First-principles data

TiVSn$_2$S$_8$ (P-3m1)
functional: rVV10
remark: without LO-TO splitting
maximum zone-center phonon frequency (no LO-TO splitting): 356 1/cm

HfZrSi$_2$ (P4/mmm), under uniaxial strain of +1% in the [100] direction
functional: r²SCAN
remark: without LO-TO splitting
maximum zone-center phonon frequency (no LO-TO splitting): 357 1/cm

Nb$_2$PtNiCu$_2$Al$_2$ (P-4m2)
functional: GGA-PBEsol
remark: without LO-TO splitting
maximum zone-center phonon frequency (no LO-TO splitting): 312 1/cm

Co$_2$Pt$_2$Ni$_3$ (C2/m)
functional: r²SCAN
remark: without LO-TO splitting
maximum zone-center phonon frequency (no LO-TO splitting): 254 1/cm

InAl$_3$BAs$_5$ (R3m)
functional: GFN1-xTB (tight binding)
remark: without LO-TO splitting
maximum zone-center phonon frequency (no LO-TO splitting): 603 1/cm

GaVO4 (Pnc2)
functional: PET-OMAD-S (machine-learned potential)
remark: without LO-TO splitting
maximum zone-center phonon frequency (no LO-TO splitting): 849 1/cm

S (I4/mmm)
functional: DFT-LDA
remark: without LO-TO splitting
maximum zone-center phonon frequency (no LO-TO splitting): 732 1/cm
experiment: S (orthorhombic (rhombic), Fddd): highest zone-centre phonon = 473 cm⁻¹ (polycrystal, 300 K, Raman-active Ag internal mode, Raman scattering)

Ag2BiSbO4 (C2)
functional: r²SCAN
remark: without LO-TO splitting
maximum zone-center phonon frequency (no LO-TO splitting): 629 1/cm

Sc4GaC2Pb (P-6m2)
functional: PET-OMat-S (machine-learned potential)
remark: without LO-TO splitting
maximum zone-center phonon frequency (no LO-TO splitting): 510 1/cm

InAg$_2$Sb (P2$_1$/m)
functional: PET-OMat-S (machine-learned potential)
remark: without LO-TO splitting
maximum zone-center phonon frequency (no LO-TO splitting): 138 1/cm

Co$_5$Pt$_6$ (Immm)
functional: EAM (force field)
remark: doubtful: it relaxed to a cell whose proportions differ from the given one's by over 8%; without LO-TO splitting
maximum zone-center phonon frequency (no LO-TO splitting): 267 1/cm

YSc$_2$AlN$_4$ (Pmmm)
functional: optB88-vdW
remark: without LO-TO splitting
maximum zone-center phonon frequency (no LO-TO splitting): 628 1/cm

SrCdS$_2$O$_8$ (R-3)
functional: SevenNet-l3i5 (machine-learned potential)
remark: without LO-TO splitting
maximum zone-center phonon frequency (no LO-TO splitting): 1096 1/cm

B2 HfRu (Pm-3m), under uniaxial strain of +1.5% in the [111] direction
functional: r²SCAN
remark: without LO-TO splitting
maximum zone-center phonon frequency (no LO-TO splitting): 171 1/cm

MgPd$_2$Ag (Fm-3m)
functional: GGA-PBEsol
remark: without LO-TO splitting
maximum zone-center phonon frequency (no LO-TO splitting): 253 1/cm

Cu2AlGaSSe3 (P1)
functional: GGA-PBEsol
remark: without LO-TO splitting
maximum zone-center phonon frequency (no LO-TO splitting): 405 1/cm

Hf$_2$ZrMoO$_8$ (P-42m)
functional: MACE-MPA-0 (machine-learned potential)
remark: without LO-TO splitting
maximum zone-center phonon frequency (no LO-TO splitting): 684 1/cm

Lu$_3$Bi$_3$Al$_2$N (Fmm2)
functional: GGA-PBEsol
remark: without LO-TO splitting
maximum zone-center phonon frequency (no LO-TO splitting): 696 1/cm

Ag$_2$Cu$_3$NiSn$_2$ (Pm)
functional: PET-OMat-S (machine-learned potential)
remark: without LO-TO splitting
maximum zone-center phonon frequency (no LO-TO splitting): 195 1/cm

Ti$_2$Pt$_6$B (Fm-3m)
functional: MACE-MPA-0 (machine-learned potential)
remark: without LO-TO splitting
maximum zone-center phonon frequency (no LO-TO splitting): 618 1/cm

AlMnPd6 (P4/mmm)
functional: MACE-MPA-0 (machine-learned potential)
remark: without LO-TO splitting
maximum zone-center phonon frequency (no LO-TO splitting): 211 1/cm

RbKZnS (F-43m)
functional: AM05
remark: without LO-TO splitting
maximum zone-center phonon frequency (no LO-TO splitting): 125 1/cm

Y3Si2C2 (I4/mmm), on the lattice of U3Si2C2
functional: SevenNet-l3i5 (machine-learned potential)
remark: without LO-TO splitting
maximum zone-center phonon frequency (no LO-TO splitting): 904 1/cm

LaMn$_3$O$_4$ (Pm-3n)
functional: HSEsol
remark: without LO-TO splitting
maximum zone-center phonon frequency (no LO-TO splitting): 463 1/cm

BaAs$_2$Cl$_8$ (C2/m)
functional: PET-MAD-S 1.6+D3(BJ) (machine-learned potential)
remark: without LO-TO splitting
maximum zone-center phonon frequency (no LO-TO splitting): 384 1/cm

C$_4$H$_{11}$NO$_2$Se (Pmn2$_1$)
functional: SevenNet-0+D3(BJ) (machine-learned potential)
remark: without LO-TO splitting
maximum zone-center phonon frequency (no LO-TO splitting): 3104 1/cm

Ca$_6$SiGe$_5$ (C2)
functional: SevenNet-l3i5 (machine-learned potential)
remark: without LO-TO splitting
maximum zone-center phonon frequency (no LO-TO splitting): 259 1/cm

CaPt$_2$GeSi (P4/nmm)
functional: GGA-PBEsol
remark: without LO-TO splitting
maximum zone-center phonon frequency (no LO-TO splitting): 388 1/cm

Ba2SnTe5 (Cm)
functional: PET-MAD-S 1.6 (machine-learned potential)
remark: without LO-TO splitting
maximum zone-center phonon frequency (no LO-TO splitting): 182 1/cm

TiCu$_6$Al$_6$ (Immm)
functional: PET-OMat-S (machine-learned potential)
remark: without LO-TO splitting
maximum zone-center phonon frequency (no LO-TO splitting): 360 1/cm

C$_6$H$_{16}$Cu$_2$N$_2$O$_{12}$ (P-1), under 1.5 GPa
functional: HSE06+D3(BJ)
remark: without LO-TO splitting
maximum zone-center phonon frequency (no LO-TO splitting): 3596 1/cm

Y$_2$ReRu$_2$ (Immm)
functional: MACE-MPA-0 (machine-learned potential)
remark: without LO-TO splitting
maximum zone-center phonon frequency (no LO-TO splitting): 203 1/cm